perovskite SrTiO3 with 1 Zn for Ti and 2 Nb for Ti in 8 formula units, lowest arrangement found, stress-free, space group P1, pseudocubic axes a ≤ b ≤ c | PBEsol on r2SCAN+rVV10 geometries (remark: this method missed its lab check; functionals give different space groups) | a-axis high-frequency permittivity ε_∞ 5.78 | ion-clamped dielectric constant along b 5.79 | c-axis electronic dielectric constant 5.68